DFT results

Within hybrid DFT (HSE06), the C-Ge pair (Cᵢ–Ge_{C}) in diamond (carbon) (charge -1, spin 1/2, about Cs symmetry, nucleus: C with 3 C at 1.33 to 1.44 Å and 1 Ge at 2.08 Å, part of the defect, 1.33 Å from the atom with the most spin) is found to have an isotropic ¹³C hyperfine coupling constant of -26.6 MHz, a b(¹³C) (where A∥ = a + 2b) of -2.20 MHz, a spin-up minus spin-down electron count in the atom's Voronoi cell of 0.001 electrons, a s-orbital spin population in the atom's PAW sphere of -0.004 electrons and a PAW-sphere p spin population of the atom of -0.014 electrons.
The H-Ti pair (Hᵢ–Ti_{Si}) in 4H-silicon carbide (4H polytype, charge 0, spin 1/2, on the quasi-cubic site of Si, about Cs symmetry, nucleus: C with 4 Si at 1.89 to 1.91 Å, 5.15 Å from the atom with the most spin) was studied in DD-PBE0 on HSE06 geometries (remark: this charge is never the stable one), where its isotropic ¹³C hyperfine coupling constant equals 9.74 MHz, its b(¹³C) (where A∥ = a + 2b) equals 1.12 MHz and its spin-up minus spin-down electron count in the atom's Voronoi cell equals 0.011 electrons.